DFT results

With SCAN+rVV10, we obtain for orthorhombic Sn₅Ca₃ (space group Cmcm) a density of states within about 0.4 eV of the Fermi level of 0.373 states/eV per atom.
Calculations on a 2D slab of hexagonal CaC₁₂ (space group P6/mmm) (number of layers: 2) with DFT (r2SCAN) yield a density of states within about 0.2 eV of the Fermi level of 0.185 states/eV per atom.
With DFT (PBEsol), we obtain for the (11-20) facet of rhombohedral RhSrBaGe (space group R3m) (film 6.5 angstroms in thickness) a density of states within about 0.2 eV of the Fermi level of 0.895 states/eV per atom.
Calculations on the (110) facet of orthorhombic Rb₂TeSe₂ (space group Cmc2₁) (film 12.7 angstroms in thickness) with DFT (r2SCAN) yield a computed smallest direct gap of 1.350 eV.
Calculations on the (10-10) facet of rhombohedral GaAuPd₂Sc₄ (space group R-3m) (film 4.0 angstroms in thickness) with r2SCAN+SOC (remark: doubtful: it includes the strain energy of another functional's geometry) yield a surface energy of 1.4 J/m².
Calculations on AgInSn (space group F-43m) with DFT-LDA (remark: doubtful: it includes the strain energy of another functional's geometry) yield an energy of formation of 0.0 eV per atom.
Calculations on the (110) facet of tetragonal Zn₅Cu₄Ag (space group P4/mmm) (film 4.0 angstroms in thickness) with SG4 yield a computed band gap of 0.0 eV.
With MEAM (force field), we obtain for rhombohedral Co₃Mn (space group R-3m) a lowest optical phonon at the zone centre (negative if imaginary) of 119.0 cm⁻¹.